Calculated properties

We ran GGA-PBEsol on Mg2 O3 Zn1 (Cc) (-1.2% (001) biaxial strain) and found that its lowest q = 0 optical phonon frequency ν_opt (minus sign if imaginary) is 109.3 cm^-1, its ⟨ε_∞⟩ is 3.532 and its static refractive index n(0) averaged over directions is 1.879.
We ran r²SCAN on ordered Sn0.6Ge0.1Si0.3 (R3m) and found that its elastic stiffness coefficient c44 is 30.08 GPa, its Poisson's ratio ν_H in the Hill approximation is 0.254, its empirically estimated Vickers hardness is 4.837 GPa, its v_L (polycrystal) is 4.425 km s⁻¹, its polycrystalline transverse sound velocity is 2.542 km s⁻¹ and its Debye temperature from elastic wave velocities is 273.2 K.
We ran r²SCAN on C1 Si1 Ti2 (P4/mmm) (uniaxial strain ε = +0.5% along [100]) and found that its mean atomic volume is 13.3 A^3/atom.
We ran r2SCAN+rVV10 on Mo3 Se2 Sn1 Te6 (P3m1) and found that its ΔH_f is -0.26 eV/atom.
When Al1 Mg1 Zr2 (P4/mmm) is calculated with HSE06, the bulk elastic modulus is 88 GPa.
When wurtzite CdSe (P63mc) (-1% biaxial strain in the (0001) plane) is calculated with r2SCAN0, the theoretical direct gap E_g,dir is 2.602 eV. In the lab, unstrained CdSe (P63mc) shows a band gap of 1.74 eV (300 K).
We ran HSE03 on Pd1 Y1 (Cmcm) (uniaxial strain ε = -2.4% along [010]) and found that its theoretical band gap is 0.00 eV.
When ordered In0.6Ga0.4P (Imm2) is calculated with r²SCAN, the mean atomic volume is 23.4 A^3/atom.
We ran vdW-DF3-opt2 on Br1 I1 S2 V1 (P-1) and found that its theoretical band gap is 0.75 eV.
When B3 N1 P2 (Imm2) (uniaxial strain ε = +2.4% along [001]) is calculated with LDA, the theoretical direct gap E_g,dir is 1.096 eV.
We ran GGA-PBEsol on Al3 Ga2 P2 Sb3 (R3m) and found that its ΔH_f is -0.21 eV/atom.
When In5 Mg1 O8 (F-43m) is calculated with r2SCAN+D4, the mean atomic volume is 13.4 A^3/atom.